r2SCAN+U predicts that the barium yttrium nickel oxide Ba5Y8Ni4O21 in I4/m has a 16 component of the elastic stiffness tensor in Voigt notation of 5.8 GPa.
r2SCAN+rVV10 predicts that C28H32CdN2O4P2S4 in P-1 has a 44 component of the elastic stiffness tensor in Voigt notation of 8.3 GPa, a 55 component of the elastic stiffness tensor in Voigt notation of 7.4 GPa, a 66 component of the elastic stiffness tensor in Voigt notation of 4.5 GPa, a 14 component of the elastic stiffness tensor in Voigt notation of -2.2 GPa, a 15 component of the elastic stiffness tensor in Voigt notation of 6.3 GPa and a 16 component of the elastic stiffness tensor in Voigt notation of 0.0 GPa.
DFT (r2SCAN) gives the calcium gold phosphide Ca8AuP5 in I-4 a 16 component of the elastic stiffness tensor in Voigt notation of -5.4 GPa.
r2SCAN+rVV10 gives NH4Li(NH3)4PNH2S3·NH3 in P-1 a 11 component of the elastic stiffness tensor in Voigt notation of 28.0 GPa, a 12 component of the elastic stiffness tensor in Voigt notation of 7.2 GPa, a 13 component of the elastic stiffness tensor in Voigt notation of 10.6 GPa, a 22 component of the elastic stiffness tensor in Voigt notation of 22.7 GPa, a 23 component of the elastic stiffness tensor in Voigt notation of 10.1 GPa and a 33 component of the elastic stiffness tensor in Voigt notation of 32.9 GPa.